| Formula | Space group | System | Theory | Remark | Result |
|---|---|---|---|---|---|
| Ti2Al4Mg2SO11 | P1 | far pair | r2SCAN+rVV10 | - | pair binding energy (negative = bound) -0.249 eV |
| AlCu7Ni6 | Amm2 | - | PET-OMat-S (machine-learned potential) | - | GH 60.48 GPa; Young's modulus E in the Hill approximation 161.9 GPa; isotropic Poisson ratio (VRH) 0.338 |
| Ti2TaNb3 | P-1 | (010) surface, 5.3 Å film | SOGGA | - | density of electronic states g(E) within roughly 0.2 eV on either side of the Fermi level 1.803 states/eV per atom |
| Ag2CuFr3Sb2 | C2/m | - | r2SCAN+SOC | doubtful: the cell and its end members may not have kept one structure | Fr3Ag3Sb2–Fr3Cu3Sb2 mixing energy (R-3m endmembers as reference) -0.372 meV per atom |